Calculated properties

We ran DFT (LDA) on the (1 1 0) surface plane of NaSi$_{2}$N$_{3}$ (space group Cmc2$_{1}$, no. 36) (4.8 Å film) (remark: doubtful: it includes the strain energy of another functional's geometry) and found that its surface formation energy is 1.59 J/m^2.

When the (0 0 1) surface plane of FePtSi$_{2}$ (space group P2$_{1}$, no. 4) (4.7 Å film) is calculated with DFT-PBE (remark: doubtful), the surface formation energy is 0.98 J/m^2.

We ran r2SCAN+rVV10+SOC on Ti$_{2}$Pt$_{2}$GeSi (space group R3m, no. 160) and found that its hole effective mass (harmonic mean over directions) is 0.654 m0.

We ran DFT-PBEsol on Hf$_{2}$ZrC$_{2}$N (space group C2/m, no. 12) and found that its formation energy per atom is -1.38 eV per atom.

When W$_{2}$MoC$_{3}$ (space group P-6m2, no. 187) is calculated with revTPSS, the DOS within ~0.4 eV of E$_{F}$ is 0.175 states/eV per atom.

When Cd2TeS (space group P-4m2) is calculated with DFT (LDA), the calculated E$_{g}$ is 0.39 eV.

We ran DFT-PBE on the (1 0 0) surface plane of epsilon-Ag$_{3}$Sn (space group Pmmn, no. 59) (4.9 Å film) and found that its DOS within ~0.2 eV of E$_{F}$ is 0.532 states/eV per atom.

We ran PET-OMat-S (machine-learned potential) on CsVAs$_{2}$Te$_{7}$ (space group C2, no. 5) and found that its formation energy per atom is -0.18 eV per atom.

We ran PBE+D3 on a sheet of Ga$_{4}$TeSe$_{3}$ (space group Cm, no. 8) (1 layer) (remark: doubtful) and found that its IP is 5.48 eV.

We ran DFT (r2SCAN) on YScAl$_{4}$N$_{6}$ (space group Cm, no. 8) and found that its hole effective mass (harmonic mean over directions) is 1.434 m0.

We ran DFT-PBEsol on Ta$_{6}$SnPb (space group Pm-3, no. 200) and found that its a is 5.286 Å.

We ran revPBE+D3(BJ) on the (1 1 0) surface plane of argutite (GeO$_{2}$) (12.5 Å film) and found that its E$_{vac}$ − E$_{CBM}$ is 6.15 eV.

When a neutral aluminum-on-antimony antisite (next to 3 Al and 1 Ga) in Ga$_{2}$AlSb$_{3}$ (space group P3m1, no. 156) (24-atom cell) is calculated with DFT-PBE, the average outward movement of the atoms coordinating the defect site is -0.071 Å and the maximum change in position of a host atom is 0.146 Å.

We ran PET-MAD-S 1.6 (machine-learned potential) on Sn$_{3}$Si (space group R3m, no. 160) and found that its volume is 31.4 Å³ per atom.

We ran MACE-MPA-0 (machine-learned potential) on the (0 0 1) surface plane of BaTeO$_{3}$ (space group P2$_{1}$/m, no. 11) (20.3 Å film) and found that its surface formation energy is 0.20 J/m^2.

When L12 PtAu$_{3}$ is calculated with PET-MAD-S 1.6 (machine-learned potential), the volume is 17.1 Å³ per atom.